First-principles data

HSE gives K on Zn's site in wurtzite ZnO [P63mc] (charge 0, spin 1/2, about Cs symmetry, nucleus: O with 3 Zn at 2.04 to 2.07 Å and 1 K at 2.39 Å, with the most spin) a net p spin on the atom (in its PAW sphere) of 0.677 electrons.